DFT results

Task: estimate the r2SCAN meta-GGA result for tetragonal EuIrSi3 (europium iridium silicide) in I4mm.
Answer: product of resistivity and electron mean free path along the least favourable axis 31.5 ×10⁻¹⁶ Ω m²

Q: What does r2SCAN meta-GGA give for trigonal HfTi3In2C2 (hafnium titanium indium carbide) in P3m1?
A: The product of resistivity and electron mean free path along the least favourable axis is 84.7 ×10⁻¹⁶ Ω m².

Task: estimate the r2SCAN meta-GGA result for monoclinic NiSnP (nickel tin phosphide) in P21/c.
Answer: product of resistivity and electron mean free path along the least favourable axis 78.5 ×10⁻¹⁶ Ω m²

Q: What does r2SCAN meta-GGA give for tetragonal Y2Pd3ZnGe4 (yttrium palladium zinc germanide) in P-4m2?
A: The product of resistivity and electron mean free path along the least favourable axis is 22.2 ×10⁻¹⁶ Ω m².

Task: estimate the r2SCAN meta-GGA result for tetragonal intermetallic MnPt3 in I4/mmm.
Answer: product of resistivity and electron mean free path along the least favourable axis 57.1 ×10⁻¹⁶ Ω m²

Q: What does r2SCAN meta-GGA give for LaIr6Si4 in P-6m2?
A: The product of resistivity and electron mean free path along the least favourable axis is 34.4 ×10⁻¹⁶ Ω m².

Task: estimate the r2SCAN meta-GGA result for hexagonal Cu6SnGe (copper tin germanide) in P-6m2.
Answer: product of resistivity and electron mean free path along the least favourable axis 10.9 ×10⁻¹⁶ Ω m²

Q: What does r2SCAN meta-GGA give for orthorhombic Pd4InSb (palladium indium antimonide) in Pnma?
A: The product of resistivity and electron mean free path along the least favourable axis is 28.3 ×10⁻¹⁶ Ω m².

Q: What does r2SCAN meta-GGA give for tetragonal intermetallic Hf2MnIr in P4/mmm?
A: The product of resistivity and electron mean free path along the least favourable axis is 24.0 ×10⁻¹⁶ Ω m².

Task: estimate the r2SCAN meta-GGA result for monoclinic intermetallic La4IrPt in C2/c.
Answer: product of resistivity and electron mean free path along the least favourable axis 28.4 ×10⁻¹⁶ Ω m²

Task: estimate the r2SCAN meta-GGA result for tetragonal intermetallic La8PdPt5 in I-4.
Answer: product of resistivity and electron mean free path along the least favourable axis 31.4 ×10⁻¹⁶ Ω m²

Q: What does r2SCAN meta-GGA give for TiVGeC in P63mc?
A: The product of resistivity and electron mean free path along the least favourable axis is 16.2 ×10⁻¹⁶ Ω m² and the transport spin polarization is -19 %.